Calculated properties

crystal & case & method & Wiberg bond order from W to the ligand's alcohol O & Wiberg bond order from W to the ligand's carboxyl O & Wiberg bond order from W to oxo & lowest Wiberg bond order from W to hydroxide & highest Wiberg bond order from W to hydroxide & Wiberg bond order from W to water \\
\hline
[WO(C3H4O3)(OH)2(H2O)] (solvent: water) & distorted octahedral, singlet, ligand bound by 1 alcohol O and 1 carboxyl O; ligand, in any protonation state: L-lactate & ωB97M-V/SMD//B3LYP-D4 with no outer waters & 0.83 & 0.51 & 1.80 & 0.89 & 0.91 & 0.19 \\